Within HSE06 ΔSCF on r2SCAN+rVV10 geometries, a surface O atom (bonded to H and In, and to Hf of the adsorbate; 0.8 Å above the adsorbate-free surface's top heavy atom) beside the adsorbed product of the step O-H* + HfCl4 → O-HfCl3* + HCl on OH-terminated bixbyite In2O3(111) with a bridging OH density of 3.4 nm⁻² (adsorbed at an areal density of 0.56/nm²) (remark: its lab check passed, but had no case like this; the product may have lower forms) is found to have a core-level O 1s binding energy (from the vacuum level of the adsorbate-free surface, calibrated to one measured line) of 536.04 eV and a core-level O 1s binding-energy shift (relative to the substrate's own line) of 2.21 eV.

the gas-phase reaction MoO2I2 + N2H4 → MoO2(NH2NH)I + HI was studied in transition-state theory with Eckart tunneling on PBE0-D3(BJ)//ωB97X-D3(BJ) (remark: the same calculation in ωB97M-V missed its lab check on rates), where its log10 of the rate constant in cm³ molecule⁻¹ s⁻¹ (100 °C, high-pressure limit) equals -14.3, its log10 of the rate constant in cm³ molecule⁻¹ s⁻¹ (200 °C, high-pressure limit) equals -14.5, its log10 of the rate constant in cm³ molecule⁻¹ s⁻¹ (300 °C, high-pressure limit) equals -14.6 and its log10 of the rate constant in cm³ molecule⁻¹ s⁻¹ (400 °C, high-pressure limit) equals -14.7.

the asymmetric 44.4° grain boundary (1 -11 5)/(-1 -1 1) (Σ21) in CsCl-type RhAl was studied in r2SCAN meta-GGA (remark: not checked against measurements), where its grain boundary energy equals 1.7 J/m².

Within TASK, an O vacancy near the interface of amorphous HfO2 on amorphous InGaZn4O7 (6.6 Å into the amorphous InGaZn4O7 from interface 2, at a site bonded to 1 Ga + 1 In + 2 Zn) (remark: one site in one model; one charge is only metastable; the glass itself may hold the carrier; a lower structure may be missing; the same calculation in HSE06 missed its lab check) is found to have a transition level above valence band of amorphous InGaZn4O7 (+2/+1) of 2.28 eV.

The band of the Si-O stretch of OH bonded to Hf and Si (mixed with the motion of the slab's own bonds; one mode per cell) at the reacting site after the step Hf-O-H* + SiH3(NiPr2) → Hf-O-SiH3* + HNiPr2 (earlier: HfCl4 binds at O-H and loses Cl as HCl, then H2O replaces the grafted group's Cl with OH, releasing HCl (three times)) on OH-terminated α-cristobalite SiO2(101) with 4.9 single Si-OH groups per nm² (1.6 nm² surface cell) was studied in r2SCAN+rVV10 (remark: the product may have lower forms), where its mean length of the stretching bonds equals 1.669 Å, its Cartesian force constant between the bond's two atoms (along the bond) equals 19.9 eV/Å² and its share of the named motion in the band equals 59 %.

Within DD-RSH-CAM, a Si dopant on a Ca site in cubic CaF2 (remark: the host's gap may be too wide) is found to have a transition level above valence band (+2/0) of 9.52 eV, a transition level below conduction band (+2/0) of 3.82 eV, a transition level above valence band (0/-1) of 10.57 eV, a transition level below conduction band (0/-1) of 2.78 eV, a transition level above valence band (-3/-4) of 12.17 eV and a transition level below conduction band (-3/-4) of 1.17 eV.

Within HSE06-D3(BJ)//r2SCAN+rVV10, the reaction N-H* + Mo(C6H6)2 → N-Mo(C6H6)(C6H6·H)* on a-Si3N4 surface bearing 4.3 NH2 groups and 4.3 NH groups per nm² (surface cell area 1.16 nm²) (remark: r2SCAN+rVV10 missed its lab check on barriers; a lower path may exist; an approximate top, which may be no true saddle; its edge-sharing tetrahedra may be unusually reactive; one patch of a glass that a learned potential made; the slab has a lower form) is found to have an activation barrier (from the adsorbed state) of 1.96 eV.

Within HSE06//r2SCAN+rVV10, a rearranged m-HfO2(001) slab with HCl adsorbed on the bare surface at an areal density of 2.8 nm⁻² (1.05 nm² supercell) is found to have a shift of the vacuum level from the unmodified surface (against the potential deep in the slab) of 0.09 eV.